HSEsol predicts that S (Cmcm) has a calculated band gap Eg of 2.0 eV. As measured, S (Fddd) has a band gap of 2.5 eV.

HSE06 predicts that Ge₂Cd₂SeTe₃ (P3m1) (on the lattice of Ge2Zn2SeTe3) has a calculated band gap Eg of 0.0 eV.

HSE06+D3 predicts that CCl₄ (C2/c) (at 8 GPa) has a calculated band gap Eg of 5.6 eV.

PBEsol+SOC gives PtNi₃Ge₂ (P4mm) a calculated band gap Eg of 0.0 eV.

r2SCANh predicts that Pb2SnZnS4 (Pm) has a calculated band gap Eg of 2.0 eV.

HSE06 gives LaZnSb (P6₃/mmc) a calculated band gap Eg of 0.0 eV.

LDA gives CsRbSn₂O₃ (R3̄m) a calculated band gap Eg of 1.1 eV.

HSE06+D3 predicts that ZrTiSnS₆ (R3) (+2% biaxial strain in the (0001) plane, other dimensions held) has a calculated band gap Eg of 1.1 eV.

HSE06+D3 gives C₆H₃I₃ (P2₁2₁2₁) (at 4.5 GPa) a calculated band gap Eg of 3.6 eV.

HISS predicts that FeIn₂SnO₆ (R3̄) (spins alternating (10-11) planes) (remark: doubtful) has a calculated band gap Eg of 1.2 eV.

HSE06 gives HfNbSi₄C₆ (Cm) a calculated band gap Eg of 0.0 eV.

r²SCAN gives Sc4BiSe3 (I4/mmm) a calculated band gap Eg of 0.0 eV.

PBEsol predicts that CsMnO₂ (Fd3̄m) has a calculated band gap Eg of 0.0 eV.

HSE06 gives CrSi₂ (Fddd) (+1.12% shear strain between [010] and [100]) (remark: doubtful: the k-points may have missed a band edge, or a crossing of bands) a calculated band gap Eg of 0.9 eV. When unstrained CrSi2 (C40 hexagonal, P6222) is measured, the band gap is 0.35 eV (indirect).

vdW-DF3-opt1 predicts that LaZr₂Pb (Cmcm) has a calculated band gap Eg of 0.0 eV.

HSE12 gives RuCoCu2Al6 (P3m1) a calculated band gap Eg of 0.0 eV.